First-principles data

## tetragonal PbGeTi2O6 in No. 107
PBE results
remark: doubtful: the cell and its end members may not have kept one structure
alloy formation enthalpy from the P4mm parent compounds PbTiO3 and GeTiO3: -20.49 meV atom⁻¹